Crystal & Space group & Method & Remark & Directionally averaged hole effective mass (harmonic mean) [m₀] \\
\hline
LiNbRhGa & F-43m, no. 216 & WC & - & 0.259 \\
InBiTe2 & C2/m, no. 12 & HSE06 & doubtful: the gap is so narrow that the bands may be inverted & 0.393 \\
Cs2CaMgAs2 & P-4m2, no. 115 & r2SCAN & doubtful & 1.903 \\
CaPb2I6 & C2/m, no. 12 & MS0 & - & 0.767 \\